PBEsol+D3(BJ) predicts that Se substituting for Cl (6-fold site) in MgAg6Cl8 in I4/mmm (1 in 16) has a computed max. energy gap near E_F of 0.601 eV and a computed electronic gap between occupied and empty levels of 0.000 eV.
RPBE predicts that substitutional aluminum on the silicon site in ordered Si0.5Ge0.5 in Pmma, orthorhombic (1/16 substitution) has a computed max. energy gap near E_F of 0.322 eV and a computed electronic gap between occupied and empty levels of 0.000 eV. As measured, Si0.5Ge0.5 (alloy, amorphous) has an optical gap of 1.45 eV (film, hydrogenated a-Si,Ge:H, about 50 at.% Ge, glow discharge, Tauc plot).